DFT-HSE06 gives BaCu2P4 [Fddd] a formation energy from the elements of -0.4 eV atom⁻¹.
When ReSi (P213) is measured, the formation enthalpy is -42.6 kJ/mol (298 K). RPA@r2SCAN gives ReSi [P213] a formation energy from the elements of -0.3 eV atom⁻¹.
MS2 predicts that Br1 H1 O1 Pb1 [P6_3mc] (remark: doubtful: it includes the strain energy of another functional's geometry) has a formation energy from the elements of -1.0 eV atom⁻¹.
optB88-vdW gives Cu1 Ga1 Ni1 Pd1 [I-4m2] a formation energy from the elements of -0.3 eV atom⁻¹.